Calculated properties

Task: estimate the PBE0-D3(BJ)//ωB97X-D3(BJ) result for gaseous Ni(OH)(dmamp) (name: (1-dimethylamino-2-methyl-2-propoxo)(hydroxo)nickel) (remark: not checked against measurements).
Answer: vertical ionization potential 8.27 eV, adiabatic ionisation energy 7.82 eV, vertical electron affinity EA_v 0.13 eV, adiabatic electron affinity (EA_a) 0.48 eV and first VDE of the corresponding monoanion 0.96 eV

Task: estimate the DD-PBE0 on HSE06 geometries result for a La dopant on a Zr site complexed with a Cl dopant on an O site in baddeleyite (zirconium oxide) (charge -1, spin 1/2, on the O site with 3 Zr at a mean 2.09 Å, about C1 symmetry, nucleus: Zr with 7 O at 2.05 to 2.28 Å, 5.57 Å from the atom with the most spin) (remark: hardly checked against measurements for such a metal; much of the isotropic part may be the PAW potential's error; the isotropic part is numerically unsure by about 3 MHz; the orbital term is left out, and may be large; the isotropic part lacks core polarization).
Answer: isotropic component of the ⁹¹Zr hyperfine tensor -5.04 MHz

Q: What does optB88-vdW//rev-vdW-DF2 give for Si(CH3)3(OH) adsorbed on W(110) (remark: the same calculation in rev-vdW-DF2 missed its lab check)?
A: The adsorption energy E_ads (negative = bound) is -1.13 eV and the formation energy w.r.t. CH4(g) + SiH4(g) + H2O(g) + H2(g) is -1.34 eV.

Q: What does DD-RSH-CAM give for a Re dopant on an Al site in AlGaSb2 (space group P-4m2, No. 115) (ordered alloy)?
A: The shortest Re–Sb bond length, q = +1 is 2.58 Å, the rhenium displacement from the lattice site in the +1 charge state is 0.06 Å, the shortest Re–Sb bond length, q = 0 is 2.57 Å, the rhenium displacement from the lattice site in the 0 charge state is 0.03 Å, the shortest Re–Sb bond length, q = -1 is 2.56 Å and the rhenium displacement from the lattice site in the -1 charge state is 0.11 Å.

Task: estimate the HSE06//r2SCAN+rVV10 result for the removal of one surface atom as H2O(g) on rearranged configuration of a-SiO2 with free surface OH after HF adsorption at 2.8 molecules/nm² (1.45 nm² supercell) (remark: not checked against measurements; a rebuilt layer, which a real surface needn't reach; an upper bound; one patch of a glass that a learned potential made).
Answer: removal energy at the easiest site found, with any ligands taken from the surface 0.61 eV

Q: What does RPBE//r2SCAN+rVV10 give for the etch step (*Ge)(*GeH)2Ge• + SF4(g) → (*Ge)(*GeH)2GeF + SF3(g) (the dangling bond taking F from SF4) on slab of Ge(110) whose top-layer atoms are each capped with one H (cell area 1.36 nm²) (remark: not checked against measurements; a structure isn't fully relaxed)?
A: The ΣE(isolated products) − ΣE(isolated reactants) is -0.82 eV and the desorption energy of the gas-phase product is -0.08 eV.

Task: estimate the DFT-PBEsol result for antisite disorder in YSi (space group Cmcm) (long-range order parameter 0.75, where 1 is ordered and 0 random) (remark: the lattice partly rebuilt itself on relaxing; a cell changed shape, which a film might not allow).
Answer: smallest nearest-neighbour separation between silicon atoms 2.26 Å, minimum interatomic distance r_min for Si-Y pairs 2.57 Å and smallest nearest-neighbour separation between yttrium atoms 2.81 Å

Q: What does r2SCAN ΔSCF on r2SCAN+rVV10 geometries give for an O atom (in a molecule with no bond to the surface; bonded to H and C; donating an H bond to O) of intact adsorbed EtCOOH on hydroxylated α-Al2O3(0001) slab carrying 15.3 bridging OH groups per square nanometer of surface (adsorbate coverage of 0.73 per nm²) (remark: not checked against measurements)?
A: The core-level O 1s binding-energy shift (relative to O bonded to H and C in gaseous EtCOOH) is -2.49 eV, the initial-state part of the O 1s shift (relative to O bonded to H and C in gaseous EtCOOH) is -1.07 eV and the final-state (screening) part of the O 1s shift (relative to O bonded to H and C in gaseous EtCOOH) is -1.42 eV.

Task: estimate the PBEsol ΔSCF on r2SCAN+rVV10 geometries result for a Si atom (bonded to 3 O and C) of intact adsorbed (3-aminopropyl)triethoxysilane on bare Mo(110) surface (adsorbate coverage of 0.65 per nm²) (remark: not checked against measurements).
Answer: core-level Si 2p3/2 binding-energy shift (relative to Si bonded to 3 O and C in gaseous APTES, after adding the adsorbate-free surface's work function) 0.47 eV

Q: What does DD-r2SCAN give for a Ni dopant on an Al site in rhombohedral lanthanum aluminum oxide (most stable geometry for each charge state) (remark: rough, as the host's stress is far from linear; not checked against measurements)?
A: The P_min (q = +1, EF at VBM), lowest principal value of the elastic dipole tensor Pij (P > 0 for expansion) is -1.8 eV, the intermediate principal component of the defect elastic dipole in charge state +1, Fermi energy at the valence-band maximum, positive for a defect that expands the host is -1.3 eV and the largest principal value of the elastic dipole tensor in charge state +1 with the Fermi level at the VBM (positive for lattice expansion) is -1.3 eV.

Q: What does RPBE give for Re5 cluster on Cu(100) (adsorbed without reacting with the surface) (remark: the same calculation in r2SCAN+rVV10 missed its lab check)?
A: The energy of the heaped or upright form relative to the flat-lying form is -1.15 eV.

Q: What does r2SCAN+rVV10 give for a SrTiO3–SrZrO3 perovskite superlattice with (001) orientation (alternating 2 and 2 cation layers, stress-free, SG Pmc2₁ (No. 26), pseudocubic a ≤ b) (remark: this method missed its lab check; the cell is polar, so this may be a frozen ferroelectric's response; omits the quantum motion that keeps real SrTiO3 non-polar)?
A: The soft phonon frequency for polarization along a is 262 cm^-1, the frequency of the soft mode polarized along b is 262 cm^-1, the frequency of the c-polarised soft phonon is 115 cm^-1, the fractional soft-mode contribution to ε_ion along a is 0.15, the ratio of the soft-mode dielectric strength to the ionic permittivity along b is 0.15 and the fractional soft-mode contribution to ε_ion along c is 0.23.

Q: What does RPBE on rescaled r2SCAN geometries give for a free-standing 1.03 nm thick (100) film of Ta2Si (space group I4/mcm) (10 atomic layers, both faces Si-terminated) (remark: not checked against measurements)?
A: The formation energy per atom relative to the bulk compound at 0 K (chemical potential of excess atoms taken from silicon in the diamond structure) is 0.380 eV atom⁻¹ and the nominal-area surface energy γ (0 K, excess atoms at the chemical potential of bulk Si in the diamond structure) is 1.91 J/m^2.

Task: estimate the CCSD(T) with measured sublimation enthalpies and rev-vdW-DF2's formation energy of the solid result for 5 Ti(N(CH3)2)4(g) + 3 SiH3CH3(g) → Ti5Si3(s) + 20 CH3NCH2(g) + 13 H2(g) + 3 CH4(g).
Answer: ΔH_298K for the reaction 22.21 eV

Task: estimate the PBEsol ΔSCF on r2SCAN+rVV10 geometries result for a Br atom (bonded to Hf of the surface; accepting 2 H bonds from O) of reacted HBr (split into Br (on Hf) and H (on O)) on hydroxylated monoclinic HfO2(-111) slab carrying 2.3 terminal OH groups, 2.3 bridging OH groups and 2.3 H2O molecules per square nanometer of surface (adsorbate coverage of 0.76 per nm²) (remark: its lab check passed, but had no case like this; other products may be lower).
Answer: Br 3d5/2 binding energy (referenced to the vacuum level of the adsorbate-free surface, calibrated to one measured line) 73.38 eV

Q: What does HISS give for a Sc dopant on a B site in cubic boron monoarsenide (space group F-43m, No. 216) (total magnetic moment 1 μB for q = +1 and 0 μB for q = 0) (remark: it has rearranged away from the named sites; from an extrapolated curve; such values missed their lab check)?
A: The ΔE_rel at q = +1, initial geometry q = 0 is 0.61 eV.

Task: estimate the optB88-vdW on rev-vdW-DF2 geometries result for an ordered monolayer of the thiol C12H23F3S (R-SH → RS* + ½ H2, R = 12,12,12-trifluorododecyl) on bare Al(111) (3.63 molecules per nm², 1 per cell) (remark: not checked against measurements; noisy by about 0.05 eV).
Answer: φ (uncoated substrate) 4.23 eV

Q: What does RPBE give for Ru migration along the fcc Rh Σ11 (113)[1-10] symmetric tilt GB (remark: the same calculation in r2SCAN missed its lab check; not relaxed in its magnetic state)?
A: The energy change on segregation from the lowest-energy site in bulk Rh (negative if energetically favourable) is 0.00 eV.

Task: estimate the DFT-r2SCAN result for Tc on Ti's site in tetragonal SrTiO3 (space group I4/mcm) (net spin 1 μB at charge +2 and 2 μB at charge +1) (remark: depends on the cell's size; may include a distortion of the host itself; this method missed its lab check).
Answer: (+2/+1) thermodynamic transition level above the valence band edge 1.03 eV and (+2/+1) thermodynamic transition level below the conduction band edge 1.27 eV

Q: What does DFT-r2SCAN give for a Si dangling bond (backed by two Si and one O) with added H near the interface of SiO2 on Si(001) under 1.5% biaxial tension (0.8 Å into the Si from interface 2) (remark: one site in one model; this method missed its lab check)?
A: The Si-H bond length, charge state 0 is 1.466 Å, the harmonic Si-H stretch wavenumber, charge state 0 is 2338 cm^-1, the anharmonic Si-H stretch wavenumber, charge state 0 is 2282 cm^-1, the harmonic Si-D stretching-mode wavenumber in the 0 charge state is 1682 cm^-1 and the anharmonic Si-D stretching frequency, charge state 0 is 1653 cm^-1.

Q: What does LAK on r2SCAN geometries give for an H on metal at an O vacancy holding one H (charge -1; with two electrons trapped on metals) in low-density amorphous InGaZnO4 (4.75 g/cm³) (remark: such values missed their lab check, which had only other elements; a learned potential made the glass; most sites may ionize in a larger cell; some sites aren't minima in HSE06; some sites include a lasting rearrangement of the glass; most sites are probably less stable than at charge +1)?
A: The avg. absolute ²H QCC (C_Q, 26 sites) is 0.073 MHz, the unsigned quadrupolar coupling C_Q of the ²H nucleus, lowest value among 26 sites is 0.047 MHz, the largest absolute ²H quadrupole coupling constant C_Q among 26 sites is 0.102 MHz, the standard deviation (1σ) of the magnitude of the ²H quadrupolar coupling constant C_Q over 26 sites is 0.014 MHz and the ²H NQCC magnitude abs(C_Q), averaged over the 6 sites where it is bonded to 1 Ga is 0.076 MHz.

Task: estimate the DFT-r2SCAN result for an O atom (bonded to 1 In and 2 Ga; 2.81 Å from the defect) at interstitial H (charge -1; as a hydroxyl; nearest metals In at 2.6 Å, Ga at 2.7 Å, In at 2.8 Å, Ga at 2.8 Å and In at 2.8 Å) in amorphous In-Ga-Zn-O (In:Ga:Zn = 2:2:1) (remark: such values missed their lab check; a learned potential made the glass; metals trap two of the electrons, and in HSE06 such forms are almost never as stable as charge +1; includes a lasting rearrangement of the glass).
Answer: ¹⁷O quadrupole coupling C_Q (eQV_zz/h) 5.16 MHz and electric-field-gradient (EFG) asymmetry η 0.47

Q: What does PBEsol on HSE06 geometries give for B on N's site next to O on N's site in h-BN (space group P63/mmc) (at the measured lattice, charge 0, spin 1/2, about C1 symmetry, nucleus: N with 3 B at 1.44 to 1.45 Å, 3.27 Å from the atom with the most spin, the higher in isotropic coupling's size of 2 such)?
A: The ¹⁴N isotropic hyperfine coupling constant is 3.62 MHz, the dipolar hyperfine coupling T of ¹⁴N (A∥ = A_iso + 2T) is 1.01 MHz, the CQ(¹⁴N) is 0.14 MHz and the spin density integrated over the atom's Voronoi cell is 0.021 electrons.

Task: estimate the r2SCAN on HSE06 geometries result for a W dopant on a Ga site in beta-gallia (space group C2/m, No. 12) (charge 0, spin 3/2, on the Ga site with 6 O at a mean 2.00 Å, about Cs symmetry, nucleus: Ga with 4 O at 1.83 to 1.86 Å, 3.36 Å from the atom with the most spin, mean of 2 alike) (remark: the isotropic part lacks core polarization; in a test radical the isotropic part was over 25% off the all-electron value).
Answer: Fermi contact term for ⁶⁹Ga 33.4 MHz and dipolar hyperfine coupling T(⁶⁹Ga) (A∥ = A_iso + 2T) 0.88 MHz

Task: estimate the DFT-HSE06 result for a P dopant on a N site complexed with a Mg dopant on a Ga site in wurtzite gallium mononitride (charge 0, spin 1/2, about C3v symmetry, nucleus: Ga with 4 N at 1.93 to 1.98 Å, 4.92 Å from the atom with the most spin, mean of 3 alike) (remark: rough, as it's sensitive to the k-mesh; the isotropic part lacks core polarization).
Answer: Fermi contact term for ⁶⁹Ga -5.95 MHz and dipolar hyperfine coupling T(⁶⁹Ga) (A∥ = A_iso + 2T) 2.66 MHz

Task: estimate the HSE06 ΔSCF on r2SCAN geometries result for amorphous In-Ga-Zn-O (In:Ga:Zn = 3:1:1) (undefected) (remark: such values missed their lab check; a learned potential made the glass).
Answer: shift of the mean BE(O 1s) − BE(In 3d) versus crystalline In2O3, maximum over 8 quenched samples 0.03 eV, 1σ of Δ⟨EB(O 1s) − EB(In 3d)⟩ over 8 quenched samples 0.05 eV, average over 8 quenched samples of the change in the mean O 1s less Zn 2p binding-energy difference relative to crystalline ZnO -0.40 eV, lowest shift among 8 quenched samples in the mean O 1s minus Zn 2p binding-energy difference, referenced to crystalline ZnO -0.48 eV, shift of the mean BE(O 1s) − BE(Zn 2p) versus crystalline ZnO, maximum over 8 quenched samples -0.30 eV and 1σ of Δ⟨EB(O 1s) − EB(Zn 2p)⟩ over 8 quenched samples 0.07 eV

Q: What does rev-vdW-DF2 give for the reaction Ir(C2H4)2(acac)* → Ir(C2H4)(acac)* + C2H4* on Ir(211) precovered with 2.2 Si per nm² (1.82 nm² cell, acac: acetylacetonate) (remark: this method missed its lab check on clean surfaces' barriers; only an estimate, as no saddle converged)?
A: The energy of the activated complex relative to the reactant in the gas phase is -3.03 eV.

Q: What does RPBE on r2SCAN+rVV10 geometries give for one Re atom on unsupported monolayer hexagonal BN containing a Stone-Wales defect (remark: not checked against measurements)?
A: The penetration barrier from above, relative to the landing site is 2.83 eV and the Eb(bottom→top) through the sheet, referenced to the landing site is 2.83 eV.

Q: What does DFT-HSE06 give for a Mn dopant on a Hf site in 1T-hafnium(IV) sulfide (space group P-3m1, No. 164) (remark: may be too deep; this method missed its lab check on levels)?
A: The PL band width W(300 K) for electron capture by the 0 state is 0.43 eV.

Task: estimate the r2SCAN+rVV10 result for Pt(MeCp)Me3 adsorbed on bare rutile TiO2(110) (coverage 0.87 per nm², intact) (remark: not checked against measurements; depends on the slab's thickness).
Answer: adsorption energy (negative if bound) -1.18 eV

Task: estimate the RPBE//r2SCAN+rVV10 result for the etch step (*Si)2(*SiH)Si• + Cl2(g) → (*Si)2(*SiH)SiCl + Cl(g) (the dangling bond taking Cl from Cl2) on H-Si(100) surface (2×1, 1 H on each dimer atom) (cell area 1.18 nm²) (remark: r2SCAN+rVV10 missed its lab check on barriers; other bonds change too; semilocal DFT tends to lower or remove radicals' barriers).
Answer: Ea,rev (from adsorbed products) 2.91 eV and ΔE_overall (maximum of later-state minus earlier-state energy, incl. desorption) 1.34 eV

Task: estimate the transition-state theory on RPBE with PBEsol's prefactor result for one adsorbed nickel atom at a step with a triangular microfacet (B type) on the (0001) surface of hafnium (remark: the same calculation in r2SCAN+rVV10 missed its lab check on barriers; the program warned about an electronic state).
Answer: interlayer mass-transport rate per path, hopping mechanism, downward, at 25 °C 8.8e-10 s⁻¹, interlayer mass-transport rate per path, hopping mechanism, downward, at 100 °C 1.9e-05 s⁻¹, interlayer mass-transport rate per path, hopping mechanism, downward, at 250 °C 1.7 s⁻¹ and interlayer mass-transport rate per path, hopping mechanism, downward, at 400 °C 930 s⁻¹